| formula | symmetry | method | result |
|---|---|---|---|
| Sr2Zn4AlSn3 | P-4m2 | r2SCAN | unscreened Drude plasma frequency ħω_p 4.33 eV; smallest principal Drude plasma energy ħω_p 1.70 eV; lowest plasmon energy 12.35 eV; absorptance averaged over the solar spectrum in the opaque limit 43 %; visible light transmission (VLT) through a 10 nm film 16 %; bandwidth of hyperbolic dispersion 0.15 eV |
| CoNiPt2 | P4/mmm | r2SCAN | unscreened Drude plasma frequency ħω_p 6.57 eV; smallest principal Drude plasma energy ħω_p 6.12 eV; Q_LSP (−ε′/ε″) at 633 nm 0.21; absorptance averaged over the solar spectrum in the opaque limit 32 %; visible light transmission (VLT) through a 10 nm film 15 %; bandwidth of hyperbolic dispersion 0.00 eV |
| Zr2Pt | I4/mcm | r2SCAN | unscreened Drude plasma frequency ħω_p 2.54 eV; smallest principal Drude plasma energy ħω_p 2.45 eV; lowest plasmon energy 15.37 eV; Q_LSP (−ε′/ε″) at 633 nm 0.19; absorptance averaged over the solar spectrum in the opaque limit 37 %; visible light transmission (VLT) through a 10 nm film 23 % |
| LaRhAuGa2 | P4/nmm | r2SCAN | unscreened Drude plasma frequency ħω_p 4.36 eV; smallest principal Drude plasma energy ħω_p 3.41 eV; lowest plasmon energy 12.59 eV; Q_LSP (−ε′/ε″) at 633 nm 0.25; absorptance averaged over the solar spectrum in the opaque limit 37 %; visible light transmission (VLT) through a 10 nm film 29 % |
| Sc3RhIr2Sn3 | P-62m | r2SCAN | unscreened Drude plasma frequency ħω_p 3.56 eV; smallest principal Drude plasma energy ħω_p 2.87 eV; lowest plasmon energy 1.32 eV; optical transparency window width ΔE above the plasmon 0.00 eV; absorptance averaged over the solar spectrum in the opaque limit 51 %; visible light transmission (VLT) through a 10 nm film 22 % |
| CaMg12Zn5 | Immm | r2SCAN | unscreened Drude plasma frequency ħω_p 4.99 eV; smallest principal Drude plasma energy ħω_p 4.89 eV; lowest plasmon energy 11.10 eV; Q_LSP (−ε′/ε″) at 633 nm 1.5; absorptance averaged over the solar spectrum in the opaque limit 18 %; visible light transmission (VLT) through a 10 nm film 21 % |
| LaScMgGa | F-43m | r2SCAN | unscreened Drude plasma frequency ħω_p 2.78 eV; lowest plasmon energy 12.36 eV; Q_LSP (−ε′/ε″) at 633 nm 0.00; absorptance averaged over the solar spectrum in the opaque limit 43 %; visible light transmission (VLT) through a 10 nm film 20 %; mean imaginary part of the interband dielectric function from 800 to 2500 nm 29 |
| Ca5Zn4In | P4/mmm | r2SCAN | unscreened Drude plasma frequency ħω_p 5.90 eV; smallest principal Drude plasma energy ħω_p 5.36 eV; lowest plasmon energy 11.51 eV; Q_LSP (−ε′/ε″) at 633 nm 0.28; absorptance averaged over the solar spectrum in the opaque limit 31 %; visible light transmission (VLT) through a 10 nm film 36 % |
| Sc2CuGa | Fm-3m | r2SCAN | unscreened Drude plasma frequency ħω_p 3.45 eV; lowest plasmon energy 13.69 eV; absorptance averaged over the solar spectrum in the opaque limit 50 %; visible light transmission (VLT) through a 10 nm film 30 %; mean imaginary part of the interband dielectric function from 800 to 2500 nm 25 |
| Mg6Pd2Pt | P-3m1 | r2SCAN | unscreened Drude plasma frequency ħω_p 6.40 eV; smallest principal Drude plasma energy ħω_p 6.13 eV; lowest plasmon energy 8.65 eV; Q_LSP (−ε′/ε″) at 633 nm 0.93; absorptance averaged over the solar spectrum in the opaque limit 25 %; visible light transmission (VLT) through a 10 nm film 34 % |
| RuRhCuGe | F-43m | r2SCAN | unscreened Drude plasma frequency ħω_p 5.63 eV; lowest plasmon energy 20.26 eV; absorptance averaged over the solar spectrum in the opaque limit 40 %; visible light transmission (VLT) through a 10 nm film 28 %; mean imaginary part of the interband dielectric function from 800 to 2500 nm 29 |
| Mg4Pd3Pt | R-3m | r2SCAN | unscreened Drude plasma frequency ħω_p 6.50 eV; smallest principal Drude plasma energy ħω_p 6.43 eV; lowest plasmon energy 15.07 eV; Q_LSP (−ε′/ε″) at 633 nm 1.1; absorptance averaged over the solar spectrum in the opaque limit 25 %; visible light transmission (VLT) through a 10 nm film 38 % |
| ScCuSi2 | Cmcm | r2SCAN | unscreened Drude plasma frequency ħω_p 3.53 eV; smallest principal Drude plasma energy ħω_p 3.20 eV; lowest plasmon energy 17.32 eV; Q_LSP (−ε′/ε″) at 633 nm 0.07; absorptance averaged over the solar spectrum in the opaque limit 40 %; visible light transmission (VLT) through a 10 nm film 21 % |
| Ti2Ru3Si | Cmmm | r2SCAN | unscreened Drude plasma frequency ħω_p 2.35 eV; smallest principal Drude plasma energy ħω_p 1.97 eV; lowest plasmon energy 19.77 eV; absorptance averaged over the solar spectrum in the opaque limit 45 %; visible light transmission (VLT) through a 10 nm film 12 %; bandwidth of hyperbolic dispersion 0.00 eV |
| Fe2Ni3 | C2/m | r2SCAN | unscreened Drude plasma frequency ħω_p 6.36 eV; smallest principal Drude plasma energy ħω_p 6.21 eV; lowest plasmon energy 11.79 eV; Q_LSP (−ε′/ε″) at 633 nm 0.19; absorptance averaged over the solar spectrum in the opaque limit 33 %; visible light transmission (VLT) through a 10 nm film 17 % |
| Mg4IrCu2 | R-3m | r2SCAN | unscreened Drude plasma frequency ħω_p 5.52 eV; smallest principal Drude plasma energy ħω_p 4.89 eV; lowest plasmon energy 12.18 eV; Q_LSP (−ε′/ε″) at 633 nm 0.18; absorptance averaged over the solar spectrum in the opaque limit 33 %; visible light transmission (VLT) through a 10 nm film 21 % |
| Cr2Pt8P | P4/mmm | r2SCAN | unscreened Drude plasma frequency ħω_p 4.03 eV; smallest principal Drude plasma energy ħω_p 2.97 eV; Q_LSP (−ε′/ε″) at 633 nm 0.15; absorptance averaged over the solar spectrum in the opaque limit 36 %; visible light transmission (VLT) through a 10 nm film 15 %; bandwidth of hyperbolic dispersion 0.00 eV |
| Sc4SbAs2Se | P2/m | r2SCAN | unscreened Drude plasma frequency ħω_p 3.57 eV; smallest principal Drude plasma energy ħω_p 3.45 eV; lowest plasmon energy 17.22 eV; absorptance averaged over the solar spectrum in the opaque limit 61 %; visible light transmission (VLT) through a 10 nm film 38 %; bandwidth of hyperbolic dispersion 0.00 eV |
| YbSi2 | P6/mmm | r2SCAN | unscreened Drude plasma frequency ħω_p 3.96 eV; smallest principal Drude plasma energy ħω_p 3.27 eV; lowest plasmon energy 16.28 eV; Q_LSP (−ε′/ε″) at 633 nm 0.62; absorptance averaged over the solar spectrum in the opaque limit 34 %; visible light transmission (VLT) through a 10 nm film 22 % |
| Sm2Pt3Ge5 | Ibam | r2SCAN | unscreened Drude plasma frequency ħω_p 3.07 eV; smallest principal Drude plasma energy ħω_p 2.23 eV; lowest plasmon energy 16.46 eV; absorptance averaged over the solar spectrum in the opaque limit 44 %; visible light transmission (VLT) through a 10 nm film 25 %; bandwidth of hyperbolic dispersion 0.00 eV |
| LaPd2SnSb | P4/nmm | r2SCAN | unscreened Drude plasma frequency ħω_p 4.49 eV; smallest principal Drude plasma energy ħω_p 3.85 eV; lowest plasmon energy 12.70 eV; Q_LSP (−ε′/ε″) at 633 nm 0.02; absorptance averaged over the solar spectrum in the opaque limit 45 %; visible light transmission (VLT) through a 10 nm film 35 % |
| MoCrGaC | P-6m2 | r2SCAN | unscreened Drude plasma frequency ħω_p 3.08 eV; smallest principal Drude plasma energy ħω_p 1.72 eV; lowest plasmon energy 21.59 eV; absorptance averaged over the solar spectrum in the opaque limit 46 %; visible light transmission (VLT) through a 10 nm film 26 %; bandwidth of hyperbolic dispersion 0.00 eV |
| AgMnOTe | P4/nmm | r2SCAN | unscreened Drude plasma frequency ħω_p 3.61 eV; smallest principal Drude plasma energy ħω_p 0.10 eV; lowest plasmon energy 1.91 eV; optical transparency window width ΔE above the plasmon 0.08 eV; absorptance averaged over the solar spectrum in the opaque limit 52 %; visible light transmission (VLT) through a 10 nm film 75 % |
| GaTi8N4 | I4/m | r2SCAN | unscreened Drude plasma frequency ħω_p 2.69 eV; smallest principal Drude plasma energy ħω_p 1.93 eV; lowest plasmon energy 14.87 eV; absorptance averaged over the solar spectrum in the opaque limit 45 %; visible light transmission (VLT) through a 10 nm film 26 %; bandwidth of hyperbolic dispersion 0.00 eV |